Simulation summary

the reaction Co(CO)(NO)* → Co(CO)* + NO* on Co(0001)
functional: r²SCAN+rVV10//rev-vdW-DF2
remark: this method puts whole depositions too far uphill; a ligand is bound by another atom than usual
reaction energy (each species adsorbed separately): 0.21 eV

H2O_ads + O_ads → 2 OH_ads on the (0001) surface of ruthenium
functional: RPBE//rev-vdW-DF2
remark: not checked against measurements
reaction energy (each species adsorbed separately): 0.39 eV

dissociation step SiI(a) → I(a) + Si(a) on PtSi(011) (Si-terminated, b < a < c)
functional: optB88-vdW//rev-vdW-DF2
remark: not checked against measurements
reaction energy (each species adsorbed separately): -0.21 eV

Br-transfer step from adsorbed AlBr3 to the Mo(111) surface, AlBr3* → AlBr2* + Br*
functional: optB88-vdW//rev-vdW-DF2
remark: this method puts whole depositions too far uphill
reaction energy (each species adsorbed separately): -0.39 eV